{"formula": "NiAs-type rhodium monotelluride", "case": "r2SCAN structure", "xc": "r2SCAN+SOC + Boltzmann transport with a constant mean free path", "remark": "the same calculation in r2SCAN missed its lab check; the mean Hall coefficient's sign depends on the scattering that is assumed", "ordinary low-field Hall coefficient RH for B ∥ a at 295 K (negative for electrons) [×10⁻¹⁰ m³/C]": -0.067, "ordinary Hall coefficient R0 in the low-field limit (T = 295 K, H ∥ c, negative for electrons) [×10⁻¹⁰ m³/C]": -0.547, "ordinary Hall coefficient R0 in the weak-field limit at 295 K, averaged over directions (negative for electron-like carriers) [×10⁻¹⁰ m³/C]": -0.227}
{"formula": "wurtzite gallium mononitride", "sg": "P6₃mc, no. 186", "case": "silicon atom occupying a nitrogen lattice site (SiN), net spin 1 μB at charge 0 and 0 μB at charge -1", "xc": "r²SCAN", "remark": "this method missed its lab check", "(0/-) defect level above the top of the valence band [eV]": 1.29, "(0/-) defect level below the bottom of the conduction band [eV]": 1.08, "measured": "GaN (P63mc): defect level above the valence band 0.19 eV (for Si, acceptor), defect level above the valence band 224 meV, or 0.224 eV (for Si, acceptor on N site, low concentration)"}